Computed values

Ti3SiN2 in P6_3/mmc; r²SCAN; intermediate-to-maximum principal plasma frequency ratio 1; flat-surface solar absorptance 35 %; visible light transmittance of a film 10 nm thick 24 %; −ε′/ε″ (633 nm) 0.61; R at 633 nm 68 %; reflectivity difference ΔR between polarisations at λ = 633 nm 0 points
η-W3Fe3C; r²SCAN; intermediate-to-maximum principal plasma frequency ratio 1; flat-surface solar absorptance 39 %; visible light transmittance of a film 200 nm thick 0.00 %; −ε′/ε″ (555 nm) 0.03; R at 555 nm 59 %; reflectivity difference ΔR between polarisations at λ = 555 nm 0 points
2H-NbSe2 in P63/mmc; r²SCAN; intermediate-to-maximum principal plasma frequency ratio 1; flat-surface solar absorptance 68 %; visible light transmittance of a film 10 nm thick 53 %; −ε′/ε″ (633 nm) 0.00; R at 633 nm 29 %; reflectivity difference ΔR between polarisations at λ = 633 nm 6 points
Zr6RuO in P-1; r²SCAN; intermediate-to-maximum principal plasma frequency ratio 0.81; flat-surface solar absorptance 43 %; visible light transmittance of a film 10 nm thick 19 %; −ε′/ε″ (633 nm) 0.00; R at 633 nm 55 %; reflectivity difference ΔR between polarisations at λ = 633 nm 6 points
HgGeSe in Cmme; r2SCAN+rVV10; intermediate-to-maximum principal plasma frequency ratio 0.84; flat-surface solar absorptance 43 %; visible light transmittance of a film 200 nm thick 0.00 %; −ε′/ε″ (555 nm) 0.20; R at 555 nm 59 %; reflectivity difference ΔR between polarisations at λ = 555 nm 38 points
Sr2PtAs2 in Immm; r²SCAN (remark: only rough, in a semimetal); intermediate-to-maximum principal plasma frequency ratio 0.50
Nb3Se4 in P6_3/m; r2SCAN+D4; intermediate-to-maximum principal plasma frequency ratio 0.20; flat-surface solar absorptance 60 %
Sc2Pt4GaGe in Amm2; r²SCAN; intermediate-to-maximum principal plasma frequency ratio 0.60; flat-surface solar absorptance 49 %; visible light transmittance of a film 10 nm thick 23 %; −ε′/ε″ (633 nm) 0.00; R at 633 nm 51 %; reflectivity difference ΔR between polarisations at λ = 633 nm 6 points